First-principles data

Task: estimate the PET-OMat-S (machine-learned potential) result for Y₇Pd₂S₂ (Imm2).
Answer: frequency of the lowest Γ-point optical mode (negative values denote imaginary frequencies) 61.51 cm⁻¹